Relaxed structures from a DFT study of these cases:
- C on Si's site with added H near the interface of SiO2 on Si0.75Ge0.25(001) strained to Si
- C on Si's site near the interface of SiO2 on Si0.75Ge0.25(001) strained to Si

They can include metastable forms and reference structures, such as a clean host or a free molecule. Learned potentials proposed many of the starting structures, and made any amorphous part.

A periodic cell (CGe20H7O69Si112, net moment 1 μB), relaxed in HSE06:
209
Lattice="10.8886 0 0 0 10.8886 0 0.5327 0.1803 30.2467" pbc="T T T"
O 2.806 8.199 0.191
O 8.309 2.721 0.286
Si 4.396 4.121 0.649
Si 1.65 7.099 0.622
Si 1.279 1.281 0.73
Si 3.932 9.319 0.656
Si 7.237 1.569 0.784
Si 7.449 7.391 0.798
Si 9.144 9.117 0.773
Si 9.428 3.788 0.863
Si 2.809 5.421 1.87
Si 2.812 0.038 1.995
Si 8.309 5.535 2.001
Si 0.084 8.203 1.993
Si 5.571 8.209 1.974
Si 5.664 2.772 2.072
Si 8.277 10.858 2.118
Si 10.923 2.608 2.193
Si 4.191 1.415 3.348
Si 1.486 4.077 3.335
Si 4.186 6.786 3.284
Si 6.978 4.161 3.416
Si 9.676 6.823 3.411
Si 1.452 9.558 3.365
Si 6.834 9.565 3.431
Si 9.592 1.292 3.54
Si 2.854 2.773 4.736
Si 2.848 8.18 4.675
Si 8.269 8.209 4.743
Ge 5.485 0.036 4.812
Si 8.29 2.772 4.797
Ge 0.121 5.418 4.78
Ge 5.512 5.457 4.765
Ge 0.101 10.83 4.858
Ge 1.489 1.409 6.173
Ge 6.904 1.433 6.194
Si 4.166 4.096 6.182
Si 9.635 4.075 6.202
Ge 1.509 6.847 6.154
Ge 6.903 6.862 6.175
Si 4.12 9.515 6.159
Si 9.577 9.508 6.221
Si 8.272 5.451 7.537
Si 10.968 8.172 7.545
Si 10.983 2.74 7.583
Si 5.523 2.777 7.573
Si 2.843 5.461 7.567
Si 5.487 8.212 7.561
Si 2.813 10.885 7.554
Si 8.263 10.928 7.58
Si 4.156 1.397 8.886
Si 1.494 4.074 8.912
Si 6.919 4.113 8.92
Si 9.617 6.812 8.895
Si 1.434 9.53 8.905
Si 6.872 9.564 8.898
Si 9.598 1.421 8.969
Si 4.138 6.856 8.96
Si 8.244 8.191 10.21
Si 2.859 2.746 10.295
Ge 10.979 5.417 10.269
Ge 5.532 5.457 10.308
Si 2.751 8.21 10.336
Ge 5.49 10.932 10.289
Ge 10.956 10.875 10.313
Si 8.275 2.83 10.355
Si 9.53 9.496 11.646
Ge 1.49 1.385 11.698
Ge 6.852 1.467 11.709
Si 4.179 4.094 11.719
Ge 6.927 6.87 11.695
Si 4.099 9.591 11.683
Si 9.627 4.187 11.783
Ge 1.373 6.811 11.764
Si 5.49 8.261 12.98
Si 8.183 10.868 12.975
Si 11.003 2.754 13.054
Si 2.861 5.454 13.091
Si 10.653 8.038 13.098
Si 5.541 2.841 13.183
Si 8.39 5.696 13.181
Si 2.786 10.878 13.154
Si 9.611 1.29 14.248
C 9.362 7.056 14.207
Si 1.33 9.326 14.311
Si 1.568 4.016 14.422
Si 4.252 6.881 14.377
Si 6.846 9.535 14.38
Si 7.055 4.208 14.501
Si 4.176 1.413 14.56
H 10.028 6.452 14.861
Si 8.354 8.145 15.503
Si 10.914 10.736 15.558
Si 8.384 2.633 15.707
Si 2.771 8.105 15.718
Ge 5.785 5.742 15.834
Ge 5.558 10.889 15.891
Si 3.042 2.954 15.966
Ge 0.382 5.171 16.073
O 1.131 0.798 16.303
Si 9.437 9.647 16.953
Si 7.314 1.085 17.117
Si 10.083 3.443 17.094
Si 4.269 4.569 17.096
Si 3.97 9.553 17.085
Si 1.927 6.51 17.232
Ge 7.067 7.175 17.39
Si 0.869 1.883 17.473
O 2.349 2.557 17.45
O 8.338 10.746 17.513
O 3.187 5.614 17.769
H 3.077 10.451 17.865
O 5.11 3.841 18.276
O 10 8.831 18.261
O 6.923 1.926 18.464
H 9.677 3.775 18.47
O 1.187 7.188 18.508
Si 5.437 8.537 18.553
O 0.43 1.089 18.809
Si 6.405 3.332 19.079
O 7.594 4.441 19.097
Si 10.661 7.634 19.137
O 9.657 6.352 19.185
Si 8.066 5.987 19.339
O 5.971 9.857 19.394
O 4.897 7.5 19.718
Si 10.986 1.215 20.381
O 5.91 3.085 20.581
O 11.009 8.18 20.614
O 9.391 1.18 20.72
O 0.731 2.604 20.871
O 7.787 6.278 20.929
Si 5.675 10.41 20.892
O 4.681 0.788 20.972
O 0.742 10.778 21.053
O 3.316 2.982 21.211
Si 4.642 7.658 21.317
Si 4.766 2.337 21.434
O 7.071 10.904 21.507
O 1.646 4.964 21.624
Si 10.933 9.434 21.624
O 3.118 7.238 21.66
O 4.972 9.198 21.712
Si 8.615 0.266 21.825
Si 1.841 3.347 21.77
O 9.359 9.722 21.873
O 5.597 6.697 22.184
Si 7.079 6.101 22.383
Si 2.399 6.076 22.525
O 7.009 4.553 22.87
O 5.253 2.519 22.968
O 0.771 9.123 23.015
O 8.725 0.974 23.262
O 1.585 2.807 23.267
O 3.528 5.256 23.34
O 1.416 6.699 23.636
O 7.796 6.947 23.566
Si 6.223 3.496 23.823
H 1.997 3.236 24.021
Si 0.705 8.033 24.194
O 10.084 7.67 24.55
Si 8.105 1.213 24.723
O 7.221 2.564 24.679
O 5.344 4.331 24.895
Si 3.943 5.119 24.884
Si 8.612 7.203 24.94
O 7.208 10.812 25.163
O 2.748 4.237 25.547
O 1.411 8.617 25.503
O 4.088 6.568 25.563
O 9.348 1.449 25.726
O 8.693 5.81 25.775
O 7.979 8.38 25.869
O 5.465 8.824 25.962
H 2.84 10.609 26.124
Si 6.904 9.561 26.156
O 0.77 2.707 26.39
Si 4.568 7.657 26.66
Si 2.163 9.431 26.677
Si 2.043 3.588 26.849
Si 10.171 2.237 26.863
O 9.363 3.604 27.219
Si 8.971 5.181 27.24
O 3.272 8.395 27.29
O 3.131 2.643 27.57
O 5.318 4.15 27.672
O 6.924 10.19 27.659
O 1.628 4.782 27.842
O 5.422 6.83 27.77
O 1.09 9.93 27.786
O 10.19 6.023 27.925
O 5.36 1.446 28.004
O 10.363 1.175 28.077
O 7.62 5.354 28.101
Si 4.574 2.831 28.265
Si 6.035 5.446 28.352
Si 6.155 0.234 28.739
Si 0.577 5.536 28.805
Si 11.034 10.767 28.798
O 9.927 9.766 29.444
O 1.377 6.735 29.536
H 7.697 7.332 29.613
O 5.115 10.196 29.567
O 7.217 0.945 29.72
O 4.405 3.143 29.846
O 10.894 4.48 29.876
H 2.366 2.427 30.026
O 5.758 5.375 29.953
O 0.984 0.367 30.083

A periodic cell (CGe20H7O69Si112, net moment 1 μB), relaxed in HSE06:
209
Lattice="10.8886 0 0 0 10.8886 0 0.5327 0.1803 30.2467" pbc="T T T"
O 2.844 8.178 0.177
O 8.347 2.702 0.281
Si 4.441 4.121 0.648
Si 1.687 7.085 0.616
Si 1.309 1.26 0.721
Si 3.959 9.304 0.652
Si 7.269 1.558 0.783
Si 7.494 7.364 0.789
Si 9.178 9.098 0.766
Si 9.466 3.765 0.863
Si 2.852 5.409 1.863
Si 2.841 0.013 1.99
Si 8.355 5.51 1.996
Si 0.126 8.184 1.982
Si 5.614 8.19 1.952
Si 5.705 2.761 2.067
Si 8.316 10.838 2.107
Si 0.08 2.589 2.186
Si 4.24 1.385 3.33
Si 1.542 4.049 3.32
Si 4.241 6.764 3.269
Si 7.032 4.133 3.409
Si 9.739 6.786 3.395
Si 1.498 9.527 3.36
Si 6.885 9.533 3.415
Si 9.644 1.261 3.525
Si 2.91 2.741 4.715
Ge 5.568 5.432 4.748
Si 2.907 8.152 4.66
Si 8.331 8.17 4.713
Si 8.347 2.738 4.782
Ge 0.187 5.382 4.769
Ge 0.15 10.799 4.845
Ge 5.539 10.894 4.792
Ge 1.553 1.37 6.148
Ge 1.586 6.806 6.137
Ge 6.983 6.82 6.148
Si 4.187 9.478 6.142
Ge 6.969 1.392 6.176
Si 9.706 4.025 6.184
Si 4.231 4.057 6.154
Si 9.64 9.454 6.195
Si 5.587 2.74 7.545
Si 2.928 5.423 7.547
Si 8.35 5.404 7.509
Si 0.151 8.124 7.519
Si 5.579 8.175 7.525
Si 2.875 10.848 7.528
Si 8.326 10.865 7.546
Si 0.162 2.682 7.566
Si 9.679 1.316 8.936
Si 4.218 1.361 8.853
Si 1.561 4.038 8.87
Si 7.003 4.059 8.886
Si 4.271 6.804 8.922
Si 9.689 6.767 8.868
Si 1.511 9.477 8.874
Si 6.941 9.524 8.887
Ge 11.055 5.373 10.236
Si 8.326 8.148 10.188
Si 2.924 2.715 10.25
Si 8.338 2.716 10.28
Ge 5.673 5.427 10.304
Si 2.888 8.173 10.255
Ge 11.022 10.773 10.32
Ge 5.546 10.898 10.264
Ge 1.573 1.322 11.638
Si 4.289 4.043 11.648
Ge 1.562 6.758 11.645
Ge 6.928 1.392 11.693
Si 9.711 4.034 11.666
Ge 7.097 6.82 11.73
Si 9.625 9.356 11.688
Si 4.184 9.541 11.665
Si 11.077 2.667 12.991
Si 2.981 5.398 13.008
Si 5.587 8.213 12.961
Si 8.254 10.78 12.967
Si 5.603 2.808 13.141
Si 8.603 5.511 13.117
Si 10.895 7.864 13.051
Si 2.845 10.851 13.119
C 9.913 6.555 14.101
Si 9.603 1.29 14.209
Si 1.605 4.018 14.305
Si 4.271 6.896 14.331
Si 1.331 9.381 14.296
Si 7.067 4.236 14.447
Si 6.823 9.571 14.394
Si 4.183 1.436 14.525
H 9.287 7.181 14.773
Ge 11.053 5.496 15.432
Si 8.369 2.689 15.627
Si 2.818 8.209 15.64
Si 10.836 10.756 15.582
Ge 5.759 5.76 15.815
Si 3.013 2.971 15.907
Ge 5.573 10.961 15.9
Si 7.995 8.436 16.021
O 0.979 0.913 16.308
Si 10.078 3.762 16.782
Si 1.71 6.628 16.927
Si 4.138 4.644 17.024
Si 7.278 1.273 17.125
Si 3.921 9.669 17.068
Si 9.328 9.887 17.151
Si 0.751 2.101 17.388
O 2.288 2.632 17.393
O 2.874 5.605 17.472
Ge 6.771 7.197 17.578
O 8.4 0.237 17.726
H 2.959 10.607 17.704
H 9.616 4.264 18.089
O 0.946 7.224 18.234
O 6.671 2.148 18.352
O 4.921 4.142 18.365
O 9.93 9.065 18.433
O 11.098 1.405 18.743
Si 5.195 8.596 18.662
Si 6.222 3.513 19.083
Si 10.572 7.728 19.094
O 7.486 4.536 19.153
O 9.503 6.505 19.177
Si 7.941 6.086 19.401
O 5.854 9.866 19.485
O 4.587 7.606 19.821
Si 10.864 1.32 20.334
O 5.761 3.164 20.573
O 11.088 8.18 20.559
O 9.288 1.239 20.74
O 0.616 2.658 20.936
O 0.661 10.833 20.876
O 4.615 0.828 21.022
O 7.707 6.373 20.991
Si 5.598 10.442 20.981
O 3.2 2.997 21.262
Si 4.5 7.728 21.436
Si 4.665 2.385 21.456
Si 10.926 9.476 21.515
O 7.014 10.915 21.567
O 1.555 5.009 21.677
Si 8.574 0.258 21.825
Si 1.735 3.388 21.827
O 2.991 7.326 21.828
O 4.898 9.251 21.836
O 9.34 9.723 21.757
O 5.492 6.729 22.216
Si 6.984 6.155 22.427
Si 2.279 6.11 22.613
O 6.951 4.593 22.866
O 0.758 9.193 22.925
O 5.187 2.562 22.977
O 8.737 0.894 23.293
O 1.481 2.86 23.327
O 3.426 5.278 23.39
O 7.693 6.987 23.621
O 1.269 6.734 23.698
Si 6.187 3.518 23.816
H 1.942 3.258 24.069
Si 0.63 8.148 24.147
O 9.981 7.875 24.479
O 7.206 2.564 24.623
Si 8.079 1.207 24.724
O 5.322 4.356 24.896
Si 3.908 5.121 24.91
Si 8.581 7.27 24.944
O 7.161 10.825 25.179
O 1.359 8.743 25.438
O 2.744 4.204 25.572
O 4.054 6.571 25.585
O 9.303 1.47 25.746
O 8.791 5.872 25.749
O 7.922 8.384 25.923
O 5.413 8.848 25.988
H 2.858 10.652 26.133
Si 6.858 9.577 26.176
O 0.754 2.688 26.416
Si 2.132 9.486 26.645
Si 4.516 7.674 26.674
Si 10.14 2.253 26.875
Si 2.027 3.57 26.87
O 9.357 3.641 27.208
Si 8.981 5.223 27.221
O 3.197 8.406 27.263
O 3.115 2.637 27.608
O 5.289 4.17 27.666
O 6.913 10.202 27.674
O 1.613 4.791 27.827
O 5.36 6.853 27.798
O 1.061 9.984 27.752
O 5.369 1.467 28.004
O 7.59 5.407 28.013
O 10.179 6.042 27.969
O 10.314 1.198 28.101
Si 4.57 2.843 28.272
Si 6.017 5.468 28.334
Si 6.153 0.253 28.748
Si 0.582 5.537 28.813
Si 11.014 10.789 28.794
O 9.935 9.758 29.437
O 1.4 6.726 29.538
H 7.758 7.294 29.602
O 5.112 10.214 29.569
O 7.226 0.95 29.723
O 4.429 3.148 29.855
O 10.929 4.461 29.877
O 5.802 5.368 29.944
H 2.415 2.393 30.019
O 0.98 0.372 30.075

A periodic cell (CGe20H7O69Si112, charge -1), relaxed in HSE06:
209
Lattice="10.8886 0 0 0 10.8886 0 0.5327 0.1803 30.2467" pbc="T T T"
O 2.798 8.208 0.181
O 8.301 2.729 0.276
Si 4.389 4.129 0.645
Si 1.643 7.107 0.616
Si 1.272 1.292 0.725
Si 3.925 9.327 0.65
Si 7.23 1.576 0.778
Si 7.441 7.402 0.793
Si 9.139 9.127 0.767
Si 9.419 3.796 0.859
Si 2.801 5.429 1.866
Si 2.805 0.047 1.989
Si 8.301 5.544 1.995
Si 0.077 8.212 1.987
Si 5.562 8.219 1.971
Si 5.657 2.78 2.067
Si 8.27 10.867 2.114
Si 10.913 2.616 2.189
Si 4.183 1.425 3.345
Si 1.476 4.088 3.333
Si 4.178 6.796 3.282
Si 6.97 4.171 3.412
Si 9.666 6.835 3.405
Si 1.444 9.568 3.361
Si 6.825 9.576 3.428
Si 9.584 1.302 3.538
Si 2.845 2.783 4.734
Si 2.838 8.19 4.674
Si 8.259 8.22 4.742
Ge 5.477 0.047 4.81
Si 8.282 2.784 4.796
Ge 0.11 5.432 4.776
Ge 5.504 5.467 4.764
Ge 0.094 10.841 4.856
Ge 1.481 1.419 6.175
Ge 6.894 1.447 6.194
Si 4.157 4.107 6.181
Si 9.625 4.09 6.2
Ge 1.496 6.86 6.154
Ge 6.894 6.873 6.176
Si 4.111 9.527 6.158
Si 9.568 9.52 6.221
Si 8.261 5.463 7.54
Si 10.958 8.187 7.55
Si 8.255 0.053 7.579
Si 5.513 2.789 7.576
Si 10.977 2.757 7.579
Si 2.829 5.471 7.564
Si 5.476 8.223 7.561
Si 2.806 10.896 7.558
Si 4.149 1.408 8.892
Si 1.489 4.083 8.917
Si 6.905 4.127 8.927
Si 9.609 6.823 8.898
Si 1.424 9.547 8.912
Si 6.863 9.577 8.895
Si 9.589 1.444 8.964
Si 4.118 6.868 8.956
Si 8.233 8.205 10.208
Si 2.853 2.754 10.308
Ge 10.973 5.426 10.272
Ge 5.5 5.467 10.307
Si 2.735 8.218 10.342
Ge 5.486 10.943 10.295
Ge 10.952 10.913 10.312
Si 8.271 2.849 10.359
Si 9.525 9.528 11.623
Ge 1.481 1.411 11.725
Ge 6.852 1.481 11.712
Si 4.163 4.103 11.741
Ge 6.897 6.882 11.677
Si 4.087 9.602 11.684
Si 9.624 4.201 11.794
Ge 1.364 6.814 11.777
Si 5.475 8.271 12.981
Si 8.188 10.885 12.978
Si 11.019 2.801 13.095
Si 2.827 5.439 13.127
Si 10.63 8.068 13.068
Si 5.547 2.852 13.193
Si 8.364 5.722 13.153
Si 2.779 10.882 13.165
C 9.293 7.126 14.115
Si 9.624 1.304 14.251
Si 1.335 9.303 14.312
Si 4.239 6.884 14.374
Si 6.83 9.559 14.373
Si 1.515 4.081 14.538
Si 7.084 4.208 14.508
Si 4.175 1.425 14.566
H 9.953 6.53 14.79
Si 8.34 8.163 15.459
Si 10.925 10.726 15.547
Si 8.433 2.646 15.74
Si 2.738 8.052 15.742
Ge 5.782 5.735 15.818
Ge 5.551 10.899 15.896
Si 3.033 2.959 15.958
Ge 11.086 5.35 16.042
O 1.163 0.747 16.307
Si 9.445 9.627 16.928
Si 7.34 1.077 17.11
Si 10.178 3.458 17.09
Si 4.28 4.553 17.091
Si 3.961 9.527 17.065
Si 1.899 6.391 17.242
Ge 7.08 7.167 17.363
Si 0.898 1.854 17.461
O 2.389 2.509 17.45
O 8.348 10.723 17.507
O 3.228 5.593 17.806
H 3.091 10.417 17.88
O 5.151 3.811 18.246
O 10.024 8.804 18.229
O 6.953 1.897 18.479
H 9.725 3.688 18.479
O 1.227 7.149 18.536
Si 5.444 8.521 18.525
O 0.482 1.056 18.813
Si 6.437 3.315 19.061
O 7.622 4.425 19.092
Si 10.69 7.613 19.111
O 9.673 6.341 19.198
Si 8.084 5.978 19.311
O 5.976 9.844 19.377
O 4.911 7.494 19.713
Si 11.003 1.206 20.365
O 5.926 3.087 20.567
O 11.014 8.184 20.595
O 9.403 1.17 20.701
O 0.731 2.598 20.873
O 7.782 6.273 20.909
Si 5.68 10.406 20.865
O 4.689 0.788 20.954
O 0.748 10.781 21.076
O 3.325 2.983 21.192
Si 4.651 7.662 21.302
Si 4.777 2.338 21.407
O 7.075 10.903 21.49
O 1.654 4.961 21.615
Si 10.933 9.427 21.608
O 3.126 7.242 21.659
O 4.976 9.202 21.701
Si 8.62 0.26 21.799
Si 1.851 3.342 21.752
O 9.359 9.715 21.867
O 5.6 6.706 22.186
Si 7.083 6.104 22.359
Si 2.407 6.074 22.51
O 5.254 2.52 22.949
O 7.011 4.559 22.863
O 0.761 9.108 23.009
O 8.727 0.972 23.24
O 1.61 2.807 23.257
O 3.536 5.255 23.331
O 7.807 6.946 23.549
O 1.423 6.688 23.631
Si 6.223 3.496 23.802
H 2.026 3.246 24.001
Si 0.708 8.021 24.183
O 10.093 7.651 24.563
Si 8.108 1.215 24.698
O 7.222 2.564 24.661
O 5.345 4.321 24.887
Si 3.95 5.119 24.871
Si 8.61 7.199 24.926
O 7.213 10.815 25.152
O 2.751 4.246 25.544
O 1.417 8.611 25.492
O 4.099 6.567 25.555
O 9.351 1.455 25.704
O 8.675 5.808 25.77
O 7.978 8.381 25.855
O 5.466 8.829 25.954
Si 6.907 9.566 26.143
H 2.837 10.606 26.117
O 0.77 2.715 26.38
Si 4.573 7.659 26.649
Si 2.161 9.426 26.666
Si 10.17 2.239 26.845
Si 2.042 3.595 26.84
O 9.36 3.603 27.208
Si 8.966 5.181 27.231
O 3.275 8.394 27.28
O 3.128 2.648 27.563
O 6.922 10.195 27.647
O 5.315 4.155 27.666
O 1.624 4.787 27.837
O 5.428 6.834 27.762
O 1.088 9.924 27.776
O 10.187 6.024 27.911
O 5.356 1.451 27.997
O 10.363 1.173 28.056
O 7.62 5.351 28.102
Si 4.571 2.836 28.259
Si 6.035 5.449 28.348
Si 6.153 0.238 28.731
Si 0.571 5.54 28.798
Si 11.034 10.769 28.786
O 9.925 9.775 29.435
O 1.37 6.741 29.527
H 7.688 7.346 29.606
O 5.113 10.199 29.558
O 7.214 0.951 29.711
O 4.401 3.151 29.838
O 10.885 4.486 29.867
O 5.751 5.382 29.947
H 2.359 2.442 30.026
O 0.987 0.38 30.063
